With r2SCAN+rVV10, we obtain for a free-standing 2D crystal of ordered WS1.5Se0.5 (Cm) (2 layers thick) (remark: doubtful) an electron affinity of 4.45 eV. Calculations on the Ga(Al) defect (site 2 of 7) in ordered In0.125Al0.875As (R3m) (substituted fraction x = 1/21) with r2SCAN yield a lattice constant a of 4.049 Å, a lattice constant c of 79.49 Å, a mean distance from the doped site to its 4 nearest neighbours of 2.471 Å and a change in volume per atom of -0.007 %. Calculations on a (100)-oriented slab of Sc2Ni6Si (scandium nickel silicide) (thickness t ≈ 8 Å (ordered-cell indices)) with vdW-DF-cx yield a density of states within about 0.2 eV of the Fermi level of 0.665 states/eV per atom. Calculations on the H(i)⁰ defect in ScNi6P4 (scandium nickel phosphide) (P-6m2) (33 atoms per supercell) with LDA yield a density of states within about 0.4 eV of the Fermi level of 0.506 states/eV per atom. With optB88-vdW, we obtain for the (101) surface plane of Pt-Pd-Cu compound Pt2Pd3Cu (P4/mmm) (film 10.7 angstroms in thickness) a density of states within about 0.2 eV of the Fermi level of 1.537 states/eV per atom. Calculations on the (11-20) surface plane of Co-Ni-Cu compound Co4NiCu (P3m1) (film 6.1 angstroms in thickness) with PBEsol yield a mean distance to the nearest neighbour of 2.367 Å, a distance between the film's outermost nuclei of 4.903 Å and a shortest distance between two atoms of 2.303 Å. Calculations on the Hf(Zr) defect (site 2 of 2) in Lu4Zr3O12 (lutetium zirconium oxide) (P-1) (substituted fraction x = 1/6) with HSE06 (remark: doubtful: it includes the strain energy of another functional's geometry) yield a substitution energy of -0.11 eV. With rev-vdW-DF2, we obtain for the (101) surface of HfTa4Nb5 (P4/mmm) (9.7 Å film) a work function of 3.93 eV.